Simulation summary

GaAl2AsSb2 (Cm), (010) surface, 6.4 Å film by WC → ionization energy 4.99 eV
MgTe4Y2(001) slab (C2/m, No. 12), 13.1-Å-thick slab by HISS → ionization energy 5.19 eV